Simulation summary

1. near-interface Sb_Si in the SiO$_2$/Si$_3$N$_4$ system, 1.3 Å deep in the a-SiO$_2$ layer measured from interface 2, bonded to 1 N and 3 O: HSE06 (remark: one site in one model; this method missed its lab check) vertical charge transition level above the VBM of amorphous Si$_3$N$_4$ (charge +1 → 0) 2.11 eV, Franck-Condon relaxation energy in charge state 0 after the vertical transition from +1 1.82 eV, configuration-coordinate difference ΔQ between the +1 and 0 charge states 4.7 amu^½ Å